First-principles data

When an In substitutional on Zn in cubic NiZnAs in No. 216 (1 of 8 replaced) is calculated with r²SCAN+rVV10, the electronic density of states near the Fermi level (within about 0.4 eV) is 0.393 states/eV per atom. We ran BLYP on a neutral C interstitial defect in orthorhombic TaIrSi in No. 62 (24-atom supercell) and found that its electronic density of states near the Fermi level (within about 0.4 eV) is 0.352 states/eV per atom. When Ta3Pd2 in I4/mmm is calculated with HISS, the electronic density of states near the Fermi level (within about 0.4 eV) is 0.525 states/eV per atom. When an Au substitutional on Pd (11-fold site) in trigonal Pd2Ge in No. 157 (1 of 18 replaced) is calculated with vdW-DF3-opt2, the electronic density of states near the Fermi level (within about 0.4 eV) is 0.207 states/eV per atom. We ran r2SCAN on a Ba substitutional on Ca in tetragonal Ca2CoC in No. 122 (1 of 12 replaced) and found that its electronic density of states near the Fermi level (within about 0.4 eV) is 0.587 states/eV per atom. When a Si substitutional on Ga (site 1 of 5) in monoclinic SrZn3Ga9 in No. 12 (5.56% Si doping) is calculated with HISS, the electronic density of states near the Fermi level (within about 0.4 eV) is 0.281 states/eV per atom. When a neutral Sn-site vacancy (site 1 of 3) in trigonal Ni2Au3CuSn6 in No. 164 (36-atom supercell) is calculated with PBEsol, the electronic density of states near the Fermi level (within about 0.4 eV) is 0.420 states/eV per atom. When a neutral vanadium-site vacancy (site 2 of 3) in orthorhombic V3Cr3Mn2 in No. 47 (32-atom supercell) is calculated with HSEsol, the electronic density of states near the Fermi level (within about 0.4 eV) is 0.529 states/eV per atom. When monoclinic Pt2SSe2Te in No. 6 is calculated with optB88-vdW, the electronic density of states near the Fermi level (within about 0.4 eV) is 0.262 states/eV per atom. When Hf substituting for Ti in TiMoAuAl in Pmmm (1 in 8) is calculated with r2SCAN, the electronic density of states near the Fermi level (within about 0.4 eV) is 0.601 states/eV per atom. When trigonal HfZrS3Te in No. 164 is calculated with r²SCAN+D3(BJ), the electronic density of states near the Fermi level (within about 0.4 eV) is 0.253 states/eV per atom. We ran r²SCAN+D3(BJ) on a neutral P-site vacancy (site 3 of 3) in rhombohedral AsP3 in No. 160 (64-atom supercell) and found that its electronic density of states near the Fermi level (within about 0.4 eV) is 0.138 states/eV per atom. When a Sb substitutional on Si (next to 3 Co, 5 Sc and 1 Si) in orthorhombic Sc3Co2Si3 in No. 63 (1 of 18 replaced) is calculated with PBEsol, the electronic density of states near the Fermi level (within about 0.4 eV) is 0.670 states/eV per atom. We ran HSE03 on VWIr2 in P4/mmm and found that its electronic density of states near the Fermi level (within about 0.4 eV) is 0.630 states/eV per atom. We ran HSE06 on a Bi substitutional on Si in rhombohedral Mg2Pd3Si in No. 166 (1 of 4 replaced) and found that its electronic density of states near the Fermi level (within about 0.4 eV) is 0.230 states/eV per atom. We ran MS-B86bl on a two-dimensional (2D) nanosheet of TiV2Se6 and found that its electronic density of states near the Fermi level (within about 0.4 eV) is 0.356 states/eV per atom, its near-EF spin polarization is 65.00 % and its maximum local spin moment is 1.353 Bohr magnetons. When a Sr substitutional on Sc in AlB2-type ScB2 (12.5% Sr doping) is calculated with PBEsol, the electronic density of states near the Fermi level (within about 0.4 eV) is 0.314 states/eV per atom. When orthorhombic BaNb6ZnO9 in No. 24 (two solute atoms far from each other) is calculated with BEEF-vdW, the electronic density of states near the Fermi level (within about 0.4 eV) is 0.361 states/eV per atom. When a Mo substitutional on Sc in NiAs-type ScTe in No. 194 (1 of 24 replaced) is calculated with LDA, the electronic density of states near the Fermi level (within about 0.4 eV) is 0.857 states/eV per atom. As measured, URhAl (P-62m) has an ordered moment of 0.94 μB (ZrNiAl type, for U, polarized neutron diffraction). We ran PBEsol on hexagonal URhAl in No. 189 and found that its electronic density of states near the Fermi level (within about 0.4 eV) is 1.721 states/eV per atom, its near-EF spin polarization is 51.52 % and its maximum local spin moment is 1.564 Bohr magnetons. When a neutral Sr-site vacancy in tetragonal Sr2LaRh4Sb3 in No. 115 (30-atom supercell) is calculated with HSE06, the electronic density of states near the Fermi level (within about 0.4 eV) is 0.495 states/eV per atom. We ran PBEsol on a P substitutional on N in cubic Sm3InN in No. 221 (1 of 8 replaced) and found that its electronic density of states near the Fermi level (within about 0.4 eV) is 4.241 states/eV per atom, its near-EF spin polarization is 82.74 %, its net spin magnetisation per cell is 137.9 Bohr magnetons and its maximum local spin moment is 5.387 Bohr magnetons. When a La substitutional on Ba in cubic Ba2Ir3O9 in No. 197 (1 of 4 replaced) is calculated with r²SCAN+SOC, the electronic density of states near the Fermi level (within about 0.4 eV) is 0.469 states/eV per atom. We ran rMS-RPBEl on a Cd substitutional on Al (next to 3 Al, 2 Ni and 3 Pt) in trigonal PtNi3Cu2Al4 in No. 156 (1 of 16 replaced) and found that its electronic density of states near the Fermi level (within about 0.4 eV) is 0.482 states/eV per atom. When cubic Ca3InO in No. 221 is calculated with HSE06, the electronic density of states near the Fermi level (within about 0.4 eV) is 0.379 states/eV per atom. When cubic Co3CuO in No. 221 is calculated with r2SCAN, the electronic density of states near the Fermi level (within about 0.4 eV) is 0.981 states/eV per atom, the near-EF spin polarization is -78.26 % and the maximum local spin moment is 1.475 Bohr magnetons. We ran HSEsol on a La substitutional on Y (3-fold site) in rhombohedral Y2PTe in No. 160 (1 of 14 replaced) and found that its electronic density of states near the Fermi level (within about 0.4 eV) is 0.375 states/eV per atom. When an Al substitutional on Zn in rhombohedral Mg4Au2Zn in No. 166 (1 of 7 replaced) is calculated with r²SCAN+SOC, the electronic density of states near the Fermi level (within about 0.4 eV) is 0.278 states/eV per atom. When Ge substituting for Al in Cu2ZnAlSe4 in I-42m (1 in 4) is calculated with PBEsol, the electronic density of states near the Fermi level (within about 0.4 eV) is 0.431 states/eV per atom. We ran r²SCAN+SOC on a Ti substitutional on Zr (next to 4 Au, 4 In and 4 Zr) in tetragonal Zr3Au2In in No. 123 (1 of 12 replaced) and found that its electronic density of states near the Fermi level (within about 0.4 eV) is 0.879 states/eV per atom. When a S substitutional on Te in monoclinic AgAuTe in No. 12 (25% S doping) is calculated with PBEsol, the electronic density of states near the Fermi level (within about 0.4 eV) is 0.190 states/eV per atom. We ran r²SCAN+rVV10 on orthorhombic FeCo2PtNi4 in No. 47 and found that its electronic density of states near the Fermi level (within about 0.4 eV) is 0.730 states/eV per atom, its near-EF spin polarization is -62.92 % and its maximum local spin moment is 3.037 Bohr magnetons.